Simulation summary

r2SCAN on HSE06 geometries predicts that germanium at the zirconium position paired with silicon at the zirconium position in baddeleyite (O2Zr) (-1 charge state, S = 1/2, symmetry close to C1) (remark: this charge is never the stable one) has an integrated spin density summed over all Ge sites of 0.47 electrons, an integrated spin density summed over all O sites of 0.49 electrons, an integrated spin density summed over all Si sites of 0.00 electrons and an integrated spin density summed over all Zr sites of 0.04 electrons.

PBEsol on r2SCAN geometries gives zirconium at the gold position in Al2Au in #225 (remark: not checked against measurements) a solution energy of Zr relative to bulk Zr and bulk Au of 3.48 eV.

rev-vdW-DF2 gives solid Zn2(C5Me5)2 (molecular crystal, SG P-1, 2 f.u./primitive cell) (remark: this method missed its lab check on differences between like compounds; melting and decomposition are ignored; this method overstates metal-organics' vapor pressures, on average over tenfold; a very soft mode may overstate the entropy and pressure; this functional's sublimation energies depend on the pseudopotentials) a log10(p_vap/Pa) at 100 °C of -0.3.

DFT (PBEsol) predicts that polar orthorhombic (Pca21) HfO2 with Sc on 3.12% of the cation sites and H on 1.56% of the anion sites (stress-free, one quasi-random Hf31ScO63H cell, uniform polarization reversal with the polar and spacer layers swapping roles) (remark: not checked against measurements) has an energy of the switched state referenced to the as-built state, dopants staying on the same sites of 8.7 meV per formula unit and a spontaneous polarisation along c, taken as half the switched charge of 53.5 μC/cm2.

HSE06 on r2SCAN+rVV10 geometries predicts that (Mg, Hf) co-doped layered hexagonal AlN with 8.33% Mg and 8.33% Hf on the cation sites, layers held flat (Al40Mg4Hf4N48 SQS supercell, one configuration, coherent with wurtzite (0001) at +3% biaxial strain) (remark: not checked against measurements) has a top of the valence band relative to that in the wurtzite film after aligning at the anion sites of 0.79 eV and a conduction-band minimum (CBM) position vs. that of the WZ film, with energies lined up at the anions of 0.16 eV.

B3LYP-D4/C-PCM gives the second intermediate in the aqueous oxidation of the Si-H bond of SiF3-H by peracetic acid with HF (3 further explicit waters, etchant at 1 mol/L, its parts already together, multistep oxidation; at this point: adduct) a Si–H_LG distance (LG: leaving group) of 1.492 Å, a new Si–O bond length of 1.926 Å and a bond angle between the newly attached and departing groups of 82 degrees.

DD-PBE0 on HSE06 geometries predicts that antisite carbon on the silicon sublattice paired with gallium at the silicon position in 4H-CSi (4H polytype, charge 0, spin 1/2, on the hexagonal site of Si and the quasi-cubic site of Si, about Cs symmetry, nucleus: Si with 4 C at 1.87 to 1.93 Å, 1.93 Å from the atom with the most spin, mean of 2 alike) has a Voronoi spin population of the atom of 0.006 electrons.

r2SCAN+rVV10//rev-vdW-DF2 predicts that the dissociation of adsorbed Ti(CH3)Cl3 into adsorbed Ti(CH2)Cl3 and H on the Si-terminated C54-TiSi2(111) surface precovered with 8.8 CH3/nm² (1.36 nm² of surface per periodic cell) (remark: the same calculation in rev-vdW-DF2 missed its lab check on clean surfaces' barriers; the surface itself rearranges; the layer rearranges into a higher form than its reference, and a lower one may exist; may include a further rebuilding of the surface; the clean surface was searched harder than the layer; it binds differently on the clean surface) has a change in apparent activation energy relative to the clean surface, both measured from the gas phase of 1.73 eV.

PW6B95-D3(BJ)//ωB97X-D3(BJ) predicts that the Mo(CH3)2Cl3···Al(CH3)2Cl product complex formed by gas-phase ligand exchange between Mo(CH3)Cl4 and Al(CH3)3 (spin doublet) (remark: not checked against measurements) has an enthalpy at 298 K with respect to the infinitely separated reactants of -155.9 kJ mol⁻¹.

r2SCAN ΔSCF on r2SCAN+rVV10 geometries predicts that a C atom (in C10H10LaO3; bonded to H and 2 C; C-C 1.38 to 1.42 Å) of the adsorbed product of the step O-La(C5H5)2* + O3 → O-La(C5H5)(C5H5O3)* (earlier: LaCp3 binds at O-H and loses Cp as CpH) on α-cristobalite SiO2(101) surface with 4.9 single silanol groups per nm² (θ = 0.61 nm⁻²) (remark: its lab check passed, but had no case like this; the product may have lower forms; less sure, as electrons probably drifted into a level that the hole pulls down) has a BE(C 1s) relative to E_vac of the surface prior to adsorption (single-line experimental calibration) of 289.90 eV.

rev-vdW-DF2 predicts that NH3 adsorbed on Rh(211) precovered with 9.4 NH per nm² (1.07 nm² cell) (remark: this method missed its lab check on clean surfaces; it binds differently on the clean surface) has a change in E_ads with respect to the pristine surface (positive = less strongly bound) of 0.68 eV.

ωB97M-V/SMD//B3LYP-D4 gives the aqueous cleavage of the In-O bond of In(OH)2(H2O)-OSn(OH)3 (a cluster model of an oxide of In, Ga, Zn or Sn, such as IGZO or ITO) by F⁻ (3 additional explicit H₂O, etchant at 1 mol L⁻¹, path starting with binding of the new group at the metal center) (remark: this method missed its lab check; the metal has fewer neighbors than in many solids, so may react far more easily than its film; the metal may hold too few waters; ωB97M-V's barriers on metals are below measured ones; forms with a further bridge, which can be much lower, were left out) an activation free energy at 25 °C (largest rise from the reactants or any earlier minimum) of 41.8 kJ mol⁻¹ and a log10(k_Eyring/s⁻¹) per bond at 25 °C with 1 mol/L etchant of 5.5.

G0W0@ωB97X-D3(BJ)//ωB97X-D3(BJ) gives gaseous Co(CO)2(NO)(PMe3) (name: dicarbonyl(nitrosyl)(trimethylphosphine)cobalt) (remark: not checked against measurements; spin-contaminated) an EB of occupied level 7 (numbered from the HOMO, degenerate levels grouped) of 9.1 eV, an EB of occupied level 8 (numbered from the HOMO, degenerate levels grouped) of 10.3 eV, an EB of occupied level 9 (numbered from the HOMO, degenerate levels grouped) of 10.9 eV, an EB of occupied level 10 (numbered from the HOMO, degenerate levels grouped) of 12.5 eV, an EB of occupied level 11 (numbered from the HOMO, degenerate levels grouped) of 14.3 eV and an EB of occupied level 12 (numbered from the HOMO, degenerate levels grouped) of 14.4 eV.

harmonic transition-state theory on optB88-vdW//rev-vdW-DF2 gives *AlH3Cl → *AlH2Cl + *H on NiAl(100) (Al-terminated) (remark: the same calculation in rev-vdW-DF2 missed its lab check on barriers) a log₁₀ of the forward rate constant kf (s⁻¹) at 200 °C of 10.3, a log₁₀ of the forward rate constant kf (s⁻¹) at 300 °C of 10.7, a log₁₀ of the forward rate constant kf (s⁻¹) at 400 °C of 11.1 and a log10 of the reverse rate coefficient in s⁻¹ per surface site at 300 °C, for unit coverages of the reacting species of 10.0.

rev-vdW-DF2 gives an ordered monolayer of the carboxylic acid C19H38O2 (R-COOH → RCOO* + ½ H2, R = octadecyl) on clean Ru(0001) single-crystal surface (3.97 molecules/nm², 1 per cell) (remark: this kind of calculation missed its lab check) a monolayer thickness (top atom of the uncoated surface to top atom of the molecules, excluding H) of 18.8 Å.

DFT (r2SCAN) predicts that platinum at an interstitial site in cubic AsB in #216 (at the lowest point of the migration energy curve) (remark: not checked against measurements) has a lowest eigenvalue of the elastic dipole tensor in charge state 0 (positive for lattice expansion) of 16.6 eV, an intermediate eigenvalue of the elastic dipole tensor in charge state 0 (positive for lattice expansion) of 19.3 eV and a largest eigenvalue of the defect force-dipole tensor at charge 0 (positive when the defect expands the lattice) of 27.7 eV.